DFT results

BaPdPtZn [R3m] / r2SCAN / shear modulus: 25.6 GPa / Young's modulus: 67.0 GPa / Poisson ratio: 0.31 / density: 8.91 g/cm³ / hydrostatic bulk modulus: 57.7 GPa / universal anisotropy index: 1.4
cubic NiCoMnSi [F-43m] / r2SCAN / shear modulus: 96.5 GPa / Young's modulus: 248 GPa / Poisson ratio: 0.29 / density: 7.30 g/cm³ / hydrostatic bulk modulus: 193 GPa / universal anisotropy index: 1.0